Crystal; Symmetry; Case; observed; Functional; Remark; Result
Ti4MnAu3; P4/mmm; -; -; PBEsol; -; "a-axis length 2.957 Å; lattice parameter c 14.19 Å"
MgSc3In2(110) surface; P4/mmm; 10.0-Å-thick slab; -; HSE06; -; work function φ 4.12 eV
La4Pd2Sn5(110) surface; C2/m; 8.6-Å-thick slab; -; r2SCAN+SOC; -; work function φ 3.82 eV
spinel ZnGa2O4; -; substitutional Ge on the Zn site, 1 of 4 replaced; -; LDA; doubtful: it includes the strain energy of another functional's geometry; substitution energy E_sub 2.44 eV
B20 PtAl; P213; substitutional Ru on the Pt site, 1 of 16 replaced; -; r2SCAN; -; DOS within ~0.4 eV of E_F 0.314 states/eV per atom
Pb4SSe3; Pmm2; neutral vacant Pb site (site 1 of 3), 32-atom cell, chemical potentials of the pure elements; -; LDA; doubtful: it includes the strain energy of another functional's geometry; formation energy 2.66 eV
LaHS2(110) surface; P21/m; 10.1-Å-thick slab; -; HSE06; -; valence band maximum below the vacuum level 4.73 eV
KSbF6(001) surface; Fm-3m; 13.6-Å-thick slab; -; LDA; -; valence band maximum below the vacuum level 9.85 eV
Nb5Se4; I4/m; substitutional Lu on the Nb site (12-fold site), 1 of 15 replaced; -; PBEsol; -; substitution energy E_sub 0.32 eV
GaAl6P4As3; Imm2; neutral As-on-Al antisite (next to 1 As and 3 P), 28-atom cell, chemical potentials of the pure elements; -; HSE06; doubtful: it includes the strain energy of another functional's geometry; formation energy 3.04 eV
Pd4BiSe; C2/m; substitutional Pt on the Pd site (next to 1 Bi, 7 Pd and 3 Se), 1 of 16 replaced; -; MS-PBEl; doubtful: it includes the strain energy of another functional's geometry; substitution energy E_sub 0.49 eV
orthorhombic perovskite BaTiO3; -; substitutional As on the O site (next to 2 Ti), 1 of 24 replaced; undoped BaTiO3 (perovskite, P4mm): band gap = 3.3 eV (approximate); r2SCAN; doubtful; theoretical max. energy gap near E_F 0.675 eV
H2CuSe2O6; P21/c; Cr substituting for Cu, 1 in 4; -; r2SCAN; not the ground state; "a-axis length 5.708 Å; cell length b 7.454 Å; lattice parameter c 8.145 Å; avg. dopant–NN distance (4 neighbors) 1.965 Å; per-atom volume change ΔV/V_0 -1.838 %"
FeIr5; Cm; -; -; PBEsol; without LO-TO splitting; ω_max(Γ) 236 cm-1
Rb5CuSb2; R-3m; -; -; SevenNet-0 (machine-learned potential); -; volume per atom 39.8 Å^3/atom
Y2Mn2Ga2B; C2/m; -; -; PBEsol; -; ΔH_f -0.39 eV atom⁻¹